First-principles data

With BLYP, we obtain for monoclinic ordered Sn$_{0.375}$Ge$_{0.625}$S [Cm] (Cm ordered phase, 38% dissimilar pairs) (remark: doubtful: it includes the strain energy of another functional's geometry) an energy relative to the Cm order with 25% unlike pairs of 1.638 meV/atom.